First-principles data

According to r2SCAN, CsCu2Cl2I (space group P2_1/m, No. 11) has a low-frequency dielectric constant of 6.3.
At the MACE-MPA-0 (machine-learned potential) level, SnGe3Pb6 (space group I-4m2, No. 119) shows a minimum optical phonon frequency ω_min at the Γ point (imaginary modes negative) of 17.24 cm-1.
At the LDA level, Pb2TeBr2 (space group R-3m, No. 166) shows a minimum optical phonon frequency ω_min at the Γ point (imaginary modes negative) of 43.85 cm-1.
At the r2SCAN level, MgZnO2 (space group R3m) (-3% uniaxial strain along [11-20]) shows a strain energy of 4.639 meV atom⁻¹ and a uniaxial tensile stress (negative in compression) of -4.210 GPa.
According to PET-OMat-S (machine-learned potential), wurtzite CdTe (space group P6_3mc, No. 186) ((11-20) biaxial strain, ε = +0.75%) has a strain energy of 0.683 meV atom⁻¹ and an average in-plane stress (tensile positive) of 0.400 GPa.
At the r2SCAN level, RbNa2TaSe4 (rubidium sodium tantalum selenide) (space group I-42m, No. 121) (remark: without LO-TO splitting) shows a maximum zone-center phonon frequency (no LO-TO splitting) of 274 cm-1.
As measured, unstrained TiO2 (rutile, P42/mnm) has a static permittivity of 173 (single crystal, along the principal crystal axis). According to PBEsol, TiO2-II (space group Pbcn) (+2.4% uniaxial strain along [010]) has a low-frequency dielectric constant of 65.7.
At the SG4 level, Hf3VCN2 (space group I4mm) shows an E_f of -1.17 eV atom⁻¹.
At the r2SCAN level, BaSr3SiGe3 (space group Pmm2, No. 25) shows an average DOS within approximately ±0.2 eV of the Fermi level of 0.279 states/eV per atom.
According to r2SCAN, Sc2Ni2Si (scandium nickel silicide) (space group Immm, No. 71) ((001) biaxial strain, ε = -0.75%) has an average DOS within approximately ±0.2 eV of the Fermi level of 0.745 states/eV per atom, a strain energy of 1.459 meV atom⁻¹ and an average in-plane stress (tensile positive) of -1.997 GPa.
At the PBEsol level, intermetallic SrNiCuGa (space group R3m, No. 160) shows an average DOS within approximately ±0.2 eV of the Fermi level of 0.533 states/eV per atom and an average vF of 5.532 10⁵ m/s.
At the r2SCAN level, Ta3Ge2Si4 (space group C222, No. 21) shows an E_f of -0.36 eV atom⁻¹.
At the PET-MAD-S 1.6 (machine-learned potential) level, SrPtGe3 (strontium platinum germanide) (space group I4mm, No. 107) (+2.4% strain applied along the [001] axis) shows a mean atomic volume of 20.9 Å3/atom.
At the rev-vdW-DF2 level, Mg2SCl2 (space group P-3m1) shows an E_f of -1.89 eV atom⁻¹.
According to HSE06, Mg2Cd2SSe3 (space group P3m1, No. 156) has a calculated minimum vertical band gap of 2.251 eV.
At the PBEsol+SOC level, Be2CdHgTe4 (beryllium cadmium mercury telluride) (space group I-4, No. 82) shows a mean atomic volume of 27.3 Å3/atom.
According to QSGW, ScIn2N3 (scandium indium nitride) (space group P-3m1, No. 164) ((0001) biaxial strain, ε = -1%) has a calculated minimum vertical band gap of 2.473 eV.
According to PBEsol, In3P2N (space group I-4m2, No. 119) has a minimum optical phonon frequency ω_min at the Γ point (imaginary modes negative) of 55.75 cm-1, an average lattice thermal conductivity at 300 K of 23.37 W m⁻¹ K⁻¹, a lattice thermal conductivity κ⊥ (normal to c) at 300 K of 25.54 W m⁻¹ K⁻¹ and a lattice thermal conductivity (κxx + κyy + κzz)/3 at 300 K with one isotope per element of 23.44 W m⁻¹ K⁻¹.
At the PET-MAD-S 1.6 (machine-learned potential) level, ScIn3GaN5 (scandium indium gallium nitride) (space group R3m, No. 160) shows a GH of 55.08 GPa, a VRH-averaged elastic modulus E of 146.6 GPa, an elastic constant C11 of 233.2 GPa, an elastic constant C12 of 103.7 GPa, an elastic constant C13 of 87.37 GPa and an elastic constant C33 of 276.3 GPa.
At the PBEsol level, intermetallic Y2ZrAg3 (space group P-3m1, No. 164) shows an average DOS within approximately ±0.2 eV of the Fermi level of 1.200 states/eV per atom, a GH of 21.30 GPa, a VRH-averaged elastic modulus E of 59.06 GPa, an elastic constant C11 of 127.9 GPa, an elastic constant C12 of 71.09 GPa and an elastic constant C13 of 62.30 GPa.
At the MACE-MPA-0 (machine-learned potential) level, Ta8Ni3C (space group P422) shows a bulk modulus K of 237 GPa.
According to PBEsol, intermetallic Nb3Mn2Fe (space group P4/mmm, No. 123) has an average DOS within approximately ±0.2 eV of the Fermi level of 0.655 states/eV per atom, a spin polarisation near the Fermi level of 44.12 %, a GH of 80.57 GPa, a VRH-averaged elastic modulus E of 216.7 GPa, an elastic constant C11 of 404.4 GPa and an elastic constant C12 of 140.2 GPa.
According to r2SCAN, RbClF (space group I4/mmm, No. 139) (cell parameters taken from CsClF) has a low-frequency dielectric constant of 12.2.
At the PBEsol level, intermetallic LaAg3Al (space group Cm, No. 8) (remark: without LO-TO splitting) shows a maximum zone-center phonon frequency (no LO-TO splitting) of 308 cm-1.